Calculated properties

Within AM05, MnCoNi10 [C2/m, No. 12] is found to have a density of states within about 0.4 eV of the Fermi level of 1.323 states/eV per atom, a spin polarisation near the Fermi level of -47.13 % and a largest spin moment on one atom of 2.986 μB. Within LDA, Y6C3Se2S [C2/m, No. 12] is found to have a density of states within about 0.4 eV of the Fermi level of 0.146 states/eV per atom. Eu3Mg2Cu2P4 [P-3m1, No. 164] (at the lattice parameters of Ba3Mg2Cu2P4) was studied in LDA, where its density of states within about 0.4 eV of the Fermi level equals 1.881 states/eV per atom, its spin polarisation near the Fermi level equals 95.92 % and its largest spin moment on one atom equals 6.749 μB. L12 TiPd3 was studied in HISS, where its density of states within about 0.4 eV of the Fermi level equals 0.492 states/eV per atom. Within LDA, L10 PtPd [P4/mmm, No. 123] is found to have a density of states within about 0.4 eV of the Fermi level of 1.204 states/eV per atom. Ta3Te2 [I4/mmm, No. 139] was studied in LDA, where its density of states within about 0.4 eV of the Fermi level equals 0.562 states/eV per atom. Cu3AuAg8 [C2/m, No. 12] was studied in LDA (VWN), where its density of states within about 0.4 eV of the Fermi level equals 0.265 states/eV per atom. Within r2SCAN, NbMo7C4 [P3m1] is found to have a density of states within about 0.4 eV of the Fermi level of 0.436 states/eV per atom, a highest zone-centre vibration of the computed cell of 662.5 cm⁻¹ and an energy of mixing from Mo2C and Nb2C in the P-3m1 structure of -18.05 meV/atom. ScTiZr6Cu4 [I4mm, No. 107] (+2.4% biaxial strain parallel to (001), zero out-of-plane strain) was studied in BEEF-vdW, where its density of states within about 0.4 eV of the Fermi level equals 0.816 states/eV per atom. SrPtSi3 [Fmm2, No. 42] was studied in r2SCAN, where its density of states within about 0.4 eV of the Fermi level equals 0.287 states/eV per atom and its highest zone-centre vibration of the computed cell equals 392.4 cm⁻¹. Within PBEsol, Ga7NSb6 [I-4m2] (on the lattice of Ga7NAs6) is found to have a density of states within about 0.4 eV of the Fermi level of 0.122 states/eV per atom. Rh3MgIn2 [P-3m1, No. 164] was studied in MS1, where its density of states within about 0.4 eV of the Fermi level equals 0.253 states/eV per atom and its energy of mixing from RhIn and RhMg in the Pm-3m structure equals -112.5 meV/atom. Within rVV10, ordered GeS0.5Se1.25Te0.25 [P3m1, No. 156] is found to have a density of states within about 0.4 eV of the Fermi level of 0.406 states/eV per atom. Within r2SCAN+SOC, η-AuSn4 [Ccce, No. 68] is found to have a density of states within about 0.4 eV of the Fermi level of 0.403 states/eV per atom. Within r2SCAN, W3Ta4Mo5 [Imm2] is found to have a density of states within about 0.4 eV of the Fermi level of 0.489 states/eV per atom, a highest zone-centre vibration of the computed cell of 238.6 cm⁻¹ and an energy of mixing from WMo3 and WTa3 in the Fm-3m structure of -103.1 meV/atom. Within r2SCAN, LaSc4P4As [Imm2, No. 44] is found to have a density of states within about 0.4 eV of the Fermi level of 0.118 states/eV per atom, a highest zone-centre vibration of the computed cell of 349.9 cm⁻¹ and an energy of mixing from La5P4As and Sc5P4As in the Immm structure of 82.93 meV/atom. Within PBEsol, PtPbS [Pca21, No. 29] is found to have a density of states within about 0.4 eV of the Fermi level of 0.175 states/eV per atom, a shear modulus (Hill average) of 52.61 GPa, a Young's modulus (Hill average) of 137.5 GPa, a Poisson's ratio (Hill average) of 0.306, a longitudinal speed of sound in a polycrystal of 3.968 km/s and a transverse speed of sound in a polycrystal of 2.096 km/s. CaPd2As2P2 [Immm, No. 71] was studied in PBEsol, where its density of states within about 0.4 eV of the Fermi level equals 0.263 states/eV per atom and its highest zone-centre vibration of the computed cell equals 441.5 cm⁻¹. CrRu2In [R-3m, No. 166] was studied in LDA (remark: not the ground state), where its density of states within about 0.4 eV of the Fermi level equals 0.959 states/eV per atom and its largest spin moment on one atom equals 1.395 μB. Within rVV10, ordered Hf0.25Ti0.75S0.75Se1.25 [P3m1, No. 156] is found to have a density of states within about 0.4 eV of the Fermi level of 0.335 states/eV per atom, a shear modulus (Hill average) of 23.11 GPa, a Young's modulus (Hill average) of 57.55 GPa, an elastic constant C11 of 114.1 GPa, an elastic constant C12 of 26.91 GPa and an elastic constant C13 of 14.06 GPa. tetragonal Pt2Si was studied in PBEsol, where its density of states within about 0.4 eV of the Fermi level equals 0.265 states/eV per atom. Within SCAN+rVV10, Nb6IrPt [Pm-3, No. 200] is found to have a density of states within about 0.4 eV of the Fermi level of 0.811 states/eV per atom and an energy of mixing from Nb3Pt and Nb3Ir in the Pm-3n structure of -2.762 meV/atom. Within r2SCAN, Ba2CuO2Se [P4/mmm, No. 123] (remark: doubtful) is found to have a density of states within about 0.4 eV of the Fermi level of 0.366 states/eV per atom. Within TPSS, ZrVN2 [P-6, No. 174] is found to have a density of states within about 0.4 eV of the Fermi level of 0.464 states/eV per atom.